{"formula": "a 2-atom Pd cluster on Si(111), with one H on each top Si atom", "case": "lowest form found, including any reaction with the surface", "xc": "rev-vdW-DF2", "remark": "the same calculation in r2SCAN+rVV10 missed its lab check; it reacts with the surface, and a lower structure may well be missing", "−E_form per atom of the adsorbed cluster, relative to isolated adatoms (positive = stable) [eV]": 0.16, "energy per atom relative to the bulk metal [eV]": 0.83, "per-atom atomisation energy of the adsorbed cluster into gas-phase atoms, leaving the clean slab [eV]": 3.19}
{"formula": "a 4-atom Pd cluster on bare TiN(100)", "case": "lowest form found, unreacted with the surface", "xc": "GGA-PBEsol", "remark": "the same calculation in r2SCAN+rVV10 missed its lab check", "−E_form per atom of the adsorbed cluster, relative to isolated adatoms (positive = stable) [eV]": 0.69, "energy cost of splitting off one atom as an isolated adatom [eV]": 1.24, "energy per atom relative to the bulk metal [eV]": 0.93, "per-atom atomisation energy of the adsorbed cluster into gas-phase atoms, leaving the clean slab [eV]": 3.51, "fragmentation energy into adsorbed clusters of 2 and 2 atoms [eV]": 1.34}
{"formula": "Sb_4 cluster on α-cristobalite SiO2(101) functionalized with F at 4.9 per nm²", "case": "lowest-energy geometry found, no chemical reaction with the support", "xc": "rev-vdW-DF2", "remark": "the same calculation in r2SCAN+rVV10 missed its lab check", "−E_form per atom of the adsorbed cluster, relative to isolated adatoms (positive = stable) [eV]": 2.34, "energy cost of splitting off one atom as an isolated adatom [eV]": 3.84, "per-atom atomisation energy of the adsorbed cluster into gas-phase atoms, leaving the clean slab [eV]": 2.50, "fragmentation energy into adsorbed clusters of 2 and 2 atoms [eV]": 2.89}